DFT results

[HSE06] BaCF(010) slab (C2/m, no. 12), 6.5 Å slab: average distance from each atom to its closest neighbor = 2.120 Å, vertical distance between the film's topmost and bottommost nuclei = 4.255 Å, minimum atomic pair distance r_min = 1.247 Å
[WC] Ga5AlP2As4 (P3m1, no. 156), neutral vacant Ga site (site 2 of 5), 36-atom supercell, referenced to the pure elements (remark: doubtful: it includes the strain energy of another functional's geometry): formation enthalpy = 3.95 eV
[PBEsol] Nb3In (P4/mmm): elastic stiffness constant C33 = 196.6 GPa, elastic stiffness constant C44 = 73.19 GPa, VRH Poisson's ratio = 0.321, longitudinal sound velocity vl (polycrystalline) = 5.181 km s⁻¹, polycrystalline transverse sound velocity = 2.662 km s⁻¹, Debye temperature from elastic constants = 336.6 K
[PBEsol] Hf2PdNi3Al2 (P-4m2), neutral Ni-on-Hf antisite, 32-atom cell: mean density of states in a window of roughly ±0.4 eV centred on EF = 0.633 states/eV per atom